DFT results

At the r²SCAN+rVV10//rev-vdW-DF2 level, the elementary step N₂H₄* + * → NH₂NH* + H* on Ru(10-15) (remark: the same calculation in rev-vdW-DF2 missed its lab check) shows an activation barrier from the adsorbed reactant of 0.74 eV and an energy of the transition state relative to the gas-phase reactant of -1.50 eV.
According to optB88-vdW//rev-vdW-DF2, the reaction Al(N(CH3)2)(CH3)* → Al(CH3)* + N(CH3)2* on Mo(110) (remark: the same calculation in rev-vdW-DF2 missed its lab check) has an activation barrier from the adsorbed reactant of 0.31 eV.
According to r²SCAN+rVV10//rev-vdW-DF2, Zn(C₂H₅)₂* dissociation into Zn(C₂H₅)* and C₂H₅* on Cl-precovered Rh(111) (6.0 Cl/nm²) (1.01 nm² surface supercell) (remark: the same calculation in rev-vdW-DF2 missed its lab check on clean surfaces' barriers; the slab's lower magnetic state isn't used) has an activation barrier from the adsorbed reactant of 0.02 eV.